Formula  Space group  Method  Remark  ΔE$_{mix}$ vs. Fm$\bar{3}$m GaN and Fm$\bar{3}$m InN [meV atom⁻¹]
InGaN2  P4/mmm  PW91  doubtful: it includes the strain energy of another functional's geometry  104.4